First-principles data

Calculations on the reaction O-H* + Ru(acac)2(CO)2 → O-Ru(acac)(CO)2* + Hacac (Ru(acac)2(CO)2 = bis(acetylacetonato)dicarbonylruthenium) at a full inhibitor layer of bis(dimethylamino)dimethylsilane (bound by SiMe2(NMe2)2 + H* → SiC4H12N* + C2H7N; 2.1 per nm²) on amorphous SiO2 surface bearing 4.1 OH groups per nm² (1.45 nm² slab cell, gas phase at 10 Pa) with transition-state theory on HSE06-D3(BJ)//r2SCAN+rVV10 (remark: not checked against measurements; one patch of a glass that a learned potential made; the slab has a lower form; with estimated vibrations) yield an Arrhenius desorption energy E_des of the gaseous product, T = 250 °C of 0.81 eV and a base-10 logarithm of the product desorption rate constant in s⁻¹ at 250 °C of 11.1.
Calculations on the reaction C2H5S* → C2H5* + S* at a full inhibitor layer of diethyl sulfide (bound by Et2S → C2H5S* + C2H5*; 2.2 per nm²) on TiN (100), bare (lateral cell area: 1.78 nm²) with transition-state theory on r2SCAN+rVV10 (remark: this method missed its lab check on layers' densities and losses; the reference surface relaxed to a lower form; with estimated vibrations) yield a forward Arrhenius activation energy at 250 °C of 1.56 eV, a logarithmic forward prefactor log10(νf/s⁻¹) at 250 °C of 13.5, a 250 °C rate constant in the forward direction, as log10(k/s⁻¹) of -1.5 and a log10 of the one-way (forward) rate per site in s⁻¹ at 250 °C, with no reverse reaction of -1.5.
With transition-state theory on rev-vdW-DF2//r2SCAN+rVV10, we obtain for bis(ethylcyclopentadienyl)ruthenium adsorbed on a full inhibitor layer of aniline (bound by aniline + OH* → C6H6N* + H2O; 2.7 per nm²), less one molecule per cell, on amorphous MoO3, OH coverage 4.1 nm⁻² (native MoOx model) (1.46 nm² slab cell, gas phase at 10 Pa) (remark: not checked against measurements; one patch of a glass that a learned potential made; with estimated vibrations) a log10 θeq of the intact molecule at 250 °C, neglecting reactions of -7.1.
With transition-state theory on ωB97M-V//r2SCAN+rVV10, we obtain for the reaction [C4H7O2]* + HfCl4 → Cl* + [C4H7O2]HfCl3* at a full inhibitor layer of butanoic acid (bound by nPrCOOH + OH* → C4H7O2* + H2O; 5.0 per nm²) on amorphous HfO2 surface bearing 6.7 OH groups per nm² (1.19 nm² slab cell, gas phase at 10 Pa) (remark: not checked against measurements; a higher saddle may lie on the way; an unconfirmed saddle; in the adsorbed product the ligand only bridges to the surface; one patch of a glass that a learned potential made; the product can fall back, so it assumes a further step that takes 1 s; with estimated vibrations) a log10 of the net turnover frequency in s⁻¹ at 150 °C, neglecting competing reactions of -9.7, a log10 of the net turnover frequency in s⁻¹ at 250 °C, neglecting competing reactions of -10.4 and a log10 of the net turnover frequency in s⁻¹ at 350 °C, neglecting competing reactions of -10.9.
With transition-state theory on HSE06-D3(BJ)//r2SCAN+rVV10, we obtain for TiCl4 adsorbed on a full inhibitor layer of (dimethylamino)trimethylsilane (bound by SiMe3(NMe2) + H* → SiC3H9* + C2H7N; 3.4 per nm²), less one molecule per cell, on amorphous TiO2 surface bearing 4.1 OH groups per nm² (lateral cell area: 1.46 nm²) (remark: not checked against measurements; it binds more strongly between the inhibitors; one patch of a glass that a learned potential made; rates may be too high at low temperature; with estimated vibrations) an Arrhenius activation energy of molecular desorption at 250 °C of 1.24 eV, a log10 of the first-order rate constant for molecular desorption in s⁻¹ at 150 °C of 3.3, a log10 of the first-order rate constant for molecular desorption in s⁻¹ at 250 °C of 6.1 and a log10 of the first-order rate constant for molecular desorption in s⁻¹ at 350 °C of 8.0.
Calculations on the reaction Si-H* + MoCl5 → Si-Cl* + MoHCl4 on Si(100)-(2×1) surface with one NH2 and one H per dimer and all NH2 groups aligned on one side of the row (lateral cell area: 1.18 nm²) with r2SCAN+rVV10 yield a dTS(Si–Cl) of the bond formed in the reaction of 2.22 Å, a dTS(Mo–H) of the bond formed in the reaction of 1.75 Å, a Si–H separation at the saddle point for the bond that breaks of 2.04 Å and a lower bound on the imaginary frequency along the reaction coordinate at the transition state of 58 cm-1.
With transition-state theory on optB88-vdW//r2SCAN+rVV10, we obtain for tetrakis(dimethylamido)hafnium adsorbed on a full inhibitor layer of butylphosphonic acid (bound by BuPO3H2 + OH* → PC4H10O3* + H2O; 1.4 per nm²) on amorphous WO3 with 4.1 × 10¹⁴ OH/cm² (model of W native oxide) (lateral cell area: 1.46 nm²) (remark: not checked against measurements; one patch of a glass that a learned potential made; with estimated vibrations) an Arrhenius activation energy of molecular desorption at 250 °C of 1.42 eV, a log10 of the first-order rate constant for molecular desorption in s⁻¹ at 150 °C of 5.7, a log10 of the first-order rate constant for molecular desorption in s⁻¹ at 250 °C of 8.9 and a log10 of the first-order rate constant for molecular desorption in s⁻¹ at 350 °C of 11.1.
With rev-vdW-DF2//r2SCAN+rVV10, we obtain for the reaction Al(iBu)3 → C12H26Al* + H* (by C-H scission; Al(iBu)3 = triisobutylaluminium) at a full inhibitor layer of butanethiol (bound by BuSH → C4H9S* + ½ H2; 6.1 per nm²), less one molecule per cell, on clean W(110) (lateral cell area: 1.48 nm²) (remark: not checked against measurements; an unconfirmed saddle; the reference layer relaxed to a lower form) an ETS relative to the separated reactants of 0.67 eV, an ETS − EIS, with the adsorbed state as initial state (IS) of 1.32 eV and a TS energy on the inhibited surface relative to that on the uninhibited surface, each at its best site of 2.86 eV.
Calculations on the reaction HfCp(NMe2)3 → C11H22HfN3* + H* (by C-H scission; HfCp(NMe2)3 = (cyclopentadienyl)tris(dimethylamido)hafnium) at a full inhibitor layer of (dimethylamino)dimethyl(octyl)silane (bound by SiMe2(nOct)(NMe2) → SiC12H28N* + ½ H2; 1.3 per nm²), less one molecule per cell, on clean Cu(111) (1.48 nm² slab cell, gas phase at 10 Pa) with transition-state theory on rev-vdW-DF2//r2SCAN+rVV10 (remark: not checked against measurements; with estimated vibrations) yield an Arrhenius activation energy of the reaction from the adsorbed state at 250 °C of 0.50 eV, a log10 of the rate constant from the adsorbed state in s⁻¹ at 250 °C of 7.9, a base-10 logarithm of the reverse rate coefficient in s⁻¹ at 250 °C of 10.4 and a log10 of the reaction probability per impingement at T = 250 °C of -1.0.
With transition-state theory on r2SCAN+rVV10 (no better than guessing on published processes), we obtain for the initial uptake of (1-ethyl-1,4-cyclohexadiene)(ethylbenzene)ruthenium with no inhibitor on wurtzite CoO(0001) bearing 5.7 bridging OH per square nanometre as a stand-in for cobalt's native oxide, against amorphous SiO2 bearing 4.1 OH per square nanometre (p_precursor = 10 Pa) (remark: this method missed its lab check on sticking probabilities; first steps on ideal surfaces, not a film's selectivity; one patch of a glass that a learned potential made; the limits are for a further step that takes 1 s or no time; the reference surface relaxed to a lower form; the slab has a lower form; this approach missed its lab check on selectivity; uptake on SiO2 is rough; uptake on oxidised Co may be too low) a lower-bound log₁₀ uptake-rate ratio, oxidised Co/SiO2, at 150 °C of -9.1, a lower-bound log₁₀ uptake-rate ratio, oxidised Co/SiO2, at 250 °C of -8.0, a lower-bound log₁₀ uptake-rate ratio, oxidised Co/SiO2, at 350 °C of -6.8, an upper estimate of the log10 relative uptake rate, surface-oxidized Co versus SiO2, at 150 °C of -4.7, an upper estimate of the log10 relative uptake rate, surface-oxidized Co versus SiO2, at 250 °C of -0.8 and an upper estimate of the log10 relative uptake rate, surface-oxidized Co versus SiO2, at 350 °C of 0.8.
With transition-state theory on r2SCAN+rVV10, we obtain for HfCl4 adsorbed on a full inhibitor layer of trimethoxy(propyl)silane (bound by Si(nPr)(OMe)3 → SiC6H15O3* + ½ H2; 1.4 per nm²) on clean Co(0001) (lateral cell area: 1.47 nm²) (remark: not checked against measurements; the inhibitors move aside, over an unknown barrier; with estimated vibrations) an Arrhenius activation energy of molecular desorption at 250 °C of 2.23 eV, a log₁₀ of the Arrhenius prefactor for desorption of the intact molecule, in s⁻¹, at 250 °C of 16.3, a log10 of the first-order rate constant for molecular desorption in s⁻¹ at 150 °C of -10.3, a log10 of the first-order rate constant for molecular desorption in s⁻¹ at 250 °C of -5.2 and a log10 of the first-order rate constant for molecular desorption in s⁻¹ at 350 °C of -1.7.
Calculations on the reaction O-H* + MoF6 → O-MoF5* + HF on Si0.5Ge0.5(100) with Si–Ge dimers each carrying OH on the Si and H on the Ge, the OH alternating sides along the row (1.22 nm² slab cell, gas phase at 10 Pa) with transition-state theory on rev-vdW-DF2//r2SCAN+rVV10 (remark: this method missed its lab check on sticking probabilities; one random arrangement of the alloy) yield a base-10 logarithm of the reverse rate coefficient in s⁻¹ at 250 °C of 4.1 and a log10 of the reaction probability per impingement at T = 250 °C of -1.7.